First-principles data

Calculations on gaseous ZrCl3(O2CH) (name: trichloro(formato)zirconium) with PBE0-D3(BJ)//ωB97X-D3(BJ) (remark: not checked against measurements) yield a VIE of 11.15 eV, an adiabatic IP of 10.39 eV, a vertical electron affinity (VEA) of 1.08 eV, an adiabatic electron affinity (AEA) of 1.43 eV and an anion vertical electron detachment energy (VEDE) of 1.96 eV.
With ωB97M-V//ωB97X-D3(BJ), we obtain for gaseous Mo(NtBu)Me (name: (tert-butylimido)(methyl)molybdenum) (remark: not checked against measurements) a VIE of 7.20 eV, an adiabatic IP of 6.38 eV, a vertical electron affinity (VEA) of 0.85 eV, an adiabatic electron affinity (AEA) of 0.94 eV and an anion vertical electron detachment energy (VEDE) of 0.95 eV.
With PBE0-D3(BJ)//ωB97X-D3(BJ), we obtain for gaseous AlCl2(NEt2) (name: dichloro(diethylamido)aluminium) a VIE of 8.47 eV.
Calculations on gaseous Ru(CO)3(PF3) (name: tricarbonyl(trifluorophosphine)ruthenium) with B2GP-PLYP-D3(BJ)//ωB97X-D3(BJ) (remark: not checked against measurements) yield a VIE of 8.69 eV, an adiabatic IP of 7.80 eV, a vertical electron affinity (VEA) of 1.64 eV, an adiabatic electron affinity (AEA) of 2.24 eV and an anion vertical electron detachment energy (VEDE) of 2.84 eV.
With CCSD(T)//ωB97X-D3(BJ), we obtain for gaseous NiHBr (name: bromohydridonickel) (remark: not checked against measurements) a VIE of 10.37 eV, an adiabatic ionization energy (rearranged cation) of 8.19 eV, a vertical electron affinity (VEA) of 2.47 eV, an adiabatic electron affinity (AEA) of 2.67 eV and an anion vertical electron detachment energy (VEDE) of 2.74 eV.
With ωB97M-V//ωB97X-D3(BJ), we obtain for gaseous MgCl(OH) (name: chloro(hydroxo)magnesium) (remark: not checked against measurements) a VIE of 11.17 eV, an adiabatic IP of 10.71 eV, a vertical electron affinity (VEA) of 0.13 eV, an adiabatic electron affinity (AEA) of 0.56 eV and an anion vertical electron detachment energy (VEDE) of 1.22 eV.
Calculations on gaseous Hf(NMe2)2(NEtMe) (name: bis(dimethylamido)(ethylmethylamido)hafnium) with r2SCAN-D4//ωB97X-D3(BJ) (remark: not checked against measurements) yield a VIE of 5.42 eV and an adiabatic IP of 5.20 eV.
With PBE0-D3(BJ)//ωB97X-D3(BJ), we obtain for gaseous InF3(py) (name: trifluoro(pyridine)indium) (remark: not checked against measurements) a VIE of 10.93 eV, an adiabatic ionization potential (cation consists of loosely bound fragments) of 10.23 eV, a vertical electron affinity (VEA) of 0.82 eV, an adiabatic electron affinity (AEA) of 1.37 eV and an anion vertical electron detachment energy (VEDE) of 1.76 eV.
Calculations on gaseous PMe2(iPr) (name: isopropyldimethylphosphine) with ωB97M-V//ωB97X-D3(BJ) yield a VIE of 8.35 eV.
With r2SCAN-D4//ωB97X-D3(BJ), we obtain for gaseous Te(CF3) (name: (trifluoromethyl)tellurium) (remark: not checked against measurements) a VIE of 9.32 eV, an adiabatic IP of 9.15 eV, a vertical electron affinity (VEA) of 2.43 eV, an adiabatic electron affinity (AEA) of 2.56 eV and an anion vertical electron detachment energy (VEDE) of 2.65 eV.
Calculations on gaseous IrFCl (name: chlorofluoroiridium) with CCSD(T)//ωB97X-D3(BJ) (remark: not checked against measurements) yield a VIE of 10.24 eV, an adiabatic IP of 10.21 eV, a vertical electron affinity (VEA) of 2.78 eV, an adiabatic electron affinity (AEA) of 2.86 eV and an anion vertical electron detachment energy (VEDE) of 2.96 eV.
Calculations on gaseous FeCp(CO)2 (name: dicarbonyl(cyclopentadienyl)iron) with B2GP-PLYP-D3(BJ)//ωB97X-D3(BJ) (remark: not checked against measurements; spin-contaminated) yield a VIE of 7.76 eV.
Calculations on gaseous MoSCl2 (name: dichlorosulfidomolybdenum) with CCSD(T)//ωB97X-D3(BJ) (remark: not checked against measurements) yield a VIE of 8.87 eV, an adiabatic IP of 8.68 eV, a vertical electron affinity (VEA) of 2.11 eV and an adiabatic electron affinity (AEA) of 2.44 eV.
With CCSD(T)//ωB97X-D3(BJ), we obtain for gaseous [GaH3]2 (name: gallium trihydride dimer) a VIE of 11.19 eV.
Calculations on gaseous Ir(OH)2 (name: dihydroxoiridium) with r2SCAN-D4//ωB97X-D3(BJ) (remark: not checked against measurements; a ground state's spin is unsure) yield a VIE of 9.03 eV, an adiabatic IP of 8.57 eV, a vertical electron affinity (VEA) of 1.39 eV and an adiabatic electron affinity (AEA) of 1.74 eV.
With CCSD(T)//ωB97X-D3(BJ), we obtain for gaseous TeBr2 (name: tellurium dibromide) (remark: not checked against measurements) a VIE of 8.57 eV, an adiabatic IP of 8.58 eV, a vertical electron affinity (VEA) of 1.03 eV, an adiabatic electron affinity (AEA) of 2.68 eV and an anion vertical electron detachment energy (VEDE) of 3.64 eV.
Calculations on gaseous MoF5(NCO) (name: pentafluoro(isocyanato)molybdenum) with ωB97M-V//ωB97X-D3(BJ) (remark: not checked against measurements) yield a VIE of 12.29 eV, an adiabatic IP of 11.12 eV and a vertical electron affinity (VEA) of 3.89 eV.
Calculations on gaseous Mo(CO)4(NH3) (name: amminetetracarbonylmolybdenum) with B2GP-PLYP-D3(BJ)//ωB97X-D3(BJ) (remark: not checked against measurements) yield a VIE of 7.79 eV, an adiabatic IP of 7.59 eV, a vertical electron affinity (VEA) of 0.94 eV, an adiabatic electron affinity (AEA) of 1.11 eV and an anion vertical electron detachment energy (VEDE) of 1.35 eV.
With ωB97M-V//ωB97X-D3(BJ), we obtain for gaseous SnMe3(OAc) (name: (acetato)trimethyltin) (remark: not checked against measurements) a VIE of 9.73 eV and an adiabatic IP of 8.35 eV.
Calculations on gaseous Se(NHMe)2 (name: bis(methylamido)selenium) with r2SCAN-D4//ωB97X-D3(BJ) (remark: not checked against measurements) yield a VIE of 8.19 eV and an adiabatic IP of 7.40 eV.
Calculations on gaseous ReOF2 (name: difluorooxorhenium) with ωB97M-V//ωB97X-D3(BJ) (remark: not checked against measurements) yield a VIE of 9.81 eV.
With CCSD(T)//ωB97X-D3(BJ), we obtain for gaseous GaH3(NH3) (name: amminetrihydridogallium) (remark: not checked against measurements) a VIE of 10.07 eV and an adiabatic ionization potential (cation consists of loosely bound fragments) of 8.65 eV.
Calculations on gaseous Sn(OAc)2 (name: bis(acetato)tin) with r2SCAN-D4//ωB97X-D3(BJ) (remark: not checked against measurements) yield a VIE of 8.86 eV, an adiabatic IP of 8.52 eV, an adiabatic electron affinity (anion optimises to a rearranged structure) of 0.74 eV and a vertical detachment energy (VDE) of the structurally rearranged anion of 1.86 eV.
With PBE0-D3(BJ)//ωB97X-D3(BJ), we obtain for gaseous Zr(NCO)(OMe)3 (name: (isocyanato)trimethoxozirconium) (remark: not checked against measurements) a VIE of 9.51 eV, an adiabatic IP of 9.26 eV, an adiabatic electron affinity (AEA) of 0.05 eV and an anion vertical electron detachment energy (VEDE) of 1.45 eV.
Calculations on gaseous WCl5(NH2) (name: amidopentachlorotungsten) with B2GP-PLYP-D3(BJ)//ωB97X-D3(BJ) (remark: not checked against measurements) yield a VIE of 10.34 eV, an adiabatic IP of 9.39 eV, an adiabatic electron affinity (AEA) of 3.61 eV and an anion vertical electron detachment energy (VEDE) of 3.74 eV.
Calculations on gaseous GeMe(NH2)2 (name: diamido(methyl)germanium) with PBE0-D3(BJ)//ωB97X-D3(BJ) (remark: not checked against measurements) yield a VIE of 7.01 eV, an adiabatic IP of 5.89 eV, a vertical electron affinity (VEA) of 0.51 eV, an adiabatic electron affinity (AEA) of 1.24 eV and an anion vertical electron detachment energy (VEDE) of 2.14 eV.
With CCSD(T)//ωB97X-D3(BJ), we obtain for gaseous ZrFCl (name: chlorofluorozirconium) (remark: not a one-electron transition, so may not be a spectrum's first strong band) a VIE of 7.42 eV.
With PBE0-D3(BJ)//ωB97X-D3(BJ), we obtain for gaseous GaMe(nPr) (name: methyl(propyl)gallium) (remark: not checked against measurements) a VIE of 6.78 eV, an adiabatic IP of 5.72 eV, a vertical electron affinity (VEA) of 0.47 eV, an adiabatic electron affinity (AEA) of 0.94 eV and an anion vertical electron detachment energy (VEDE) of 1.21 eV.
Calculations on gaseous Mo(OH) (name: hydroxomolybdenum) with B2GP-PLYP-D3(BJ)//ωB97X-D3(BJ) (remark: not checked against measurements) yield a VIE of 7.53 eV, an adiabatic IP of 7.46 eV, a vertical electron affinity (VEA) of 0.60 eV, an adiabatic electron affinity (AEA) of 0.64 eV and an anion vertical electron detachment energy (VEDE) of 0.65 eV.
With B2GP-PLYP-D3(BJ)//ωB97X-D3(BJ), we obtain for gaseous RhH(CO)3 (name: tricarbonylhydridorhodium) (remark: not checked against measurements) a VIE of 8.78 eV, an adiabatic IP of 8.63 eV, a vertical electron affinity (VEA) of 0.89 eV, an adiabatic electron affinity (AEA) of 1.38 eV and an anion vertical electron detachment energy (VEDE) of 2.23 eV.
With B2GP-PLYP-D3(BJ)//ωB97X-D3(BJ), we obtain for gaseous GaI (name: gallium monoiodide) a VIE of 8.98 eV.
Calculations on gaseous CCl (name: chloromethylidyne radical) with B2GP-PLYP-D3(BJ)//ωB97X-D3(BJ) (remark: not checked against measurements) yield a VIE of 9.10 eV, a vertical electron affinity (VEA) of 0.86 eV and an anion vertical electron detachment energy (VEDE) of 1.56 eV.